compound	symmetry	case	functional	remark	result
diamond cubic Si	-	substitutional Cl (Cl$_{Si}$), charge 0, spin 1/2, about C1 symmetry, nucleus: Si with 4 Si at 2.35 to 2.36 Å, 3.63 Å from the atom with the most spin	HSE06	may be spin-contaminated	net spin on the atom (in its Voronoi cell) 0.035 electrons; net s spin on the atom (in its PAW sphere) 0.005 electrons; net p spin on the atom (in its PAW sphere) 0.008 electrons; net d spin on the atom (in its PAW sphere) 0.002 electrons
HfZrO4	Pc	Al on Zr's site next to F on O's site, polar orthorhombic phase, Hf and Zr in alternate (001) planes, charge -1, spin 1/2, on the O site with 1 Hf and 2 Zr at a mean 2.11 Å, about C1 symmetry, nucleus: Zr with 6 O at 2.08 to 2.44 Å and 1 F at 2.47 Å, with the most spin	HSE06	-	net spin on the atom (in its Voronoi cell) 0.460 electrons; net s spin on the atom (in its PAW sphere) 0.042 electrons; net p spin on the atom (in its PAW sphere) -0.001 electrons; net d spin on the atom (in its PAW sphere) 0.339 electrons; net f spin on the atom (in its PAW sphere) 0.001 electrons
monoclinic HfO$_{2}$	P2$_{1}$/c	Lu substitutional on Hf neighboring a Ta substitutional on Hf (Lu$_{Hf}$–Ta$_{Hf}$), charge +1, spin 1/2, about C1 symmetry, nucleus: Ta with 7 O at 1.91 to 2.21 Å, part of the defect, 3.71 Å from the atom with the most spin	r2SCAN on HSE06 geometries	-	net spin on the atom (in its Voronoi cell) -0.002 electrons
4H-SiC	-	vanadium substitutional on Si neighboring a H interstitial, 4H polytype, charge +1, spin 1/2, on the quasi-cubic site of Si, about C1 symmetry, nucleus: C with 3 Si at 1.87 to 1.88 Å and 1 V at 1.92 Å, 1.92 Å from the atom with the most spin	r2SCAN on HSE06 geometries	-	net spin on the atom (in its Voronoi cell) -0.007 electrons